Calculated properties

Mg4TeSe2S (Pmm2, no. 25) by the study of doping limits (r2SCAN+rVV10, against HSE06's band edges) => p-type doping limit relative to the valence band maximum -0.27 eV, n-type pinning energy below the CBM -0.41 eV, larger of the doping-limit offsets EC − E_lim(n) and E_lim(p) − EV -0.27 eV
Sr2ZrTiN4 (P4/nmm) by the study of doping limits (r2SCAN, against HSE06's band edges) => p-type doping limit relative to the valence band maximum 0.39 eV, n-type pinning energy below the CBM -1.23 eV
LuAlSeS2 (R3m, no. 160) by the study of doping limits (r2SCAN+rVV10, against HSE06's band edges) => p-type doping limit relative to the valence band maximum 0.68 eV, n-type pinning energy below the CBM 0.21 eV, larger of the doping-limit offsets EC − E_lim(n) and E_lim(p) − EV 0.68 eV
RuOsTe4 (P2/m, no. 10) by the study of doping limits (r2SCAN+rVV10, against HSE06's band edges) => p-type doping limit relative to the valence band maximum -0.70 eV, n-type pinning energy below the CBM -0.11 eV
CsAcTe2 (R-3m, no. 166) by the study of doping limits (r2SCAN+rVV10, against HSE06's band edges) => p-type doping limit relative to the valence band maximum 0.18 eV, n-type pinning energy below the CBM -0.63 eV
BeP2 (C2/c) by the study of doping limits (r2SCAN+rVV10, against HSE06's band edges) => p-type doping limit relative to the valence band maximum -0.66 eV, n-type pinning energy below the CBM -0.91 eV
ZnIn2GeN4 (P-4) by the study of doping limits (r2SCAN, against HSE06's band edges) => p-type doping limit relative to the valence band maximum 1.30 eV, n-type pinning energy below the CBM -1.58 eV
AgTaTeO6 (P312, no. 149) by the study of doping limits (r2SCAN, against HSE06's band edges) => p-type doping limit relative to the valence band maximum 1.52 eV, n-type pinning energy below the CBM 0.67 eV, lower of the two doping limits, each measured into the gap from its band edge 0.67 eV
Ba3Zr2TiO9 (P-3m1, no. 164) by the study of doping limits (r2SCAN, against HSE06's band edges) => p-type doping limit relative to the valence band maximum 0.97 eV, n-type pinning energy below the CBM -0.69 eV
Ge3Nb8SiTe16 (P-1) by the study of doping limits (r2SCAN+rVV10, against HSE06's band edges) => p-type doping limit relative to the valence band maximum -1.09 eV, n-type pinning energy below the CBM -0.62 eV
Ga2SbP (Pna2_1, no. 33) by the study of doping limits (r2SCAN+rVV10, against HSE06's band edges) => p-type doping limit relative to the valence band maximum -0.91 eV, n-type pinning energy below the CBM -0.06 eV
In2Ge2O7 (Fd-3m, no. 227) by the study of doping limits (r2SCAN, against HSE06's band edges) => p-type doping limit relative to the valence band maximum 1.54 eV, n-type pinning energy below the CBM -0.88 eV
DyScS3 (Pnma, no. 62) by the study of doping limits (r2SCAN+rVV10, against HSE06's band edges) => p-type doping limit relative to the valence band maximum -0.25 eV, n-type pinning energy below the CBM 0.21 eV
Cd3(BO3)2 (Pnnm) by the study of doping limits (r2SCAN, against HSE06's band edges) => p-type doping limit relative to the valence band maximum 0.72 eV, n-type pinning energy below the CBM -0.21 eV
Cu2MgGeSe4 (Pmn21) by the study of doping limits (r2SCAN+rVV10, against HSE06's band edges) => p-type doping limit relative to the valence band maximum 0.06 eV, n-type pinning energy below the CBM 0.69 eV
CsPt2Se3 (R-3m, no. 166) by the study of doping limits (r2SCAN, against HSE06's band edges) => p-type doping limit relative to the valence band maximum -0.37 eV, n-type pinning energy below the CBM -0.26 eV